TASK predicts that a near-interface hydrogen interstitial in SiO$_2$/Si(001) model 2 (1.4 Å from interface 1 into the Si, q = +1: bonded to 2 Si, q = -1: bonded to 1 Si) (remark: one site in one model; includes a wider rearrangement of the stack; the same calculation in HSE06 missed its lab check) has a transition level above valence band of Si (+1/0) of 0.29 eV and a transition level above valence band of Si (0/-1) of 0.79 eV.
HISS predicts that N on Si's site with added H near the interface of Si3N4 on Si(001) (4.3 Å into the Si from interface 1) (remark: one site in one model; a metastable level in HSE06; the passivant doesn't stay bonded at the defect; the same calculation in HSE06 missed its lab check) has a transition level above valence band of Si (+1/0) of 0.27 eV.
r²SCAN predicts that an O vacancy near the interface of HfO$_2$/SiO$_2$ on Si(110) (in amorphous SiO$_2$, 1.9 Å from interface 1 with the upper Si(110) face, site coordinated by 2 Si) (remark: one site in one model; one charge is only metastable; the defect moves or rebonds away from this site; not converged with the cell's size; the same calculation in HSE06 missed its lab check) has a transition level above valence band of Si (+2/0) of -0.39 eV.
HSE06 gives a normal Si–Si bond carrying 2 additional H atoms close to the interface of Si$_4$O$_5$N$_2$ on Si(001) (1.0 Å from interface 1 on the Si side) (remark: one site in one model; a metastable level; its rebonding leaves an atom further out short of a bond; the defect moves or rebonds away from this site; this method missed its lab check) a transition level above valence band of Si (+2/+1) of 0.59 eV.